Computed values

Task: estimate the PBE result for Sr₂PtO₂S₂ (Imm2, No. 44) (-1% strain applied along the [001] axis).
Answer: mean atomic volume 19.1 Å3/atom

Task: estimate the MACE-MPA-0 (machine-learned potential) result for Ta3O2 (Aem2).
Answer: ΔHf -1.51 eV/atom